Au7Cs3 (space group #2) by rev-vdW-DF2 → ΔHf -0.2 eV/atom
Hf3Te5S (space group P3m1) by DFT-r2SCAN → ΔHf -1.1 eV/atom
K6AlO3 (space group P-1) by DFT-r2SCAN → ΔHf -1.5 eV/atom
As2SeS2 (space group #14) by r2SCAN+rVV10 → ΔHf -0.2 eV/atom
SnGe2Te3 (space group P3m1) by r2SCAN+rVV10 → ΔHf -0.1 eV/atom
W2TaB (space group #59) by DFT-r2SCAN → ΔHf -0.4 eV/atom
Rh3Fe8Mn (space group #47) by DFT-r2SCAN → ΔHf -0.1 eV/atom
Al2GaSb3 (space group #119) by r2SCAN+rVV10 → ΔHf -0.2 eV/atom
RuYO4 (space group #14) by DFT-r2SCAN → ΔHf -2.3 eV/atom
Pd7Mg5Li17Ge7Te4 (space group #160) by r2SCAN+rVV10 → ΔHf -0.7 eV/atom
BiAl3GaInSb4 (space group #160) by HSE06+D3 → ΔHf -0.1 eV/atom
LiCaTiTaO6 (space group P42/n) by DFT-r2SCAN → ΔHf -3.2 eV/atom